Simulation summary

Na$_2$LiTl$_2$ (I4/mmm)
functional: GGA-PBE
E$_f$: -0.1 eV per atom